First-principles data

compound & symmetry & theory & density of electronic states g(E) within roughly 0.2 eV on either side of the Fermi level [states/eV per atom] \\
\hline
Al5 Cu3 Ni1 Rh1 & No. 99 & r²SCAN+SOC & 0.297 \\